Compound	Symmetry	System	Functional	Remark	Substitution energy [eV]
IrPt7	Cmmm	In substituting for Ir, 1 in 4	DFT (r2SCAN)	doubtful: it includes the strain energy of another functional's geometry	-1.86
WSSe	P3m1	phosphorus incorporated on the selenium sublattice (site 2 of 4), 1 in every 12 substituted	PBE+D3(BJ)	-	1.24
GeSi$_2$N$_4$	Cc	gallium incorporated on the germanium sublattice, 1 in every 4 substituted	PET-OMat-S (machine-learned potential)	-	0.38
Ni$_2$CoSi$_6$	Immm	arsenic incorporated on the silicon sublattice (next to 2 Co and 2 Ni), 1 in every 24 substituted	DFT (PBE)	doubtful: it includes the strain energy of another functional's geometry	1.11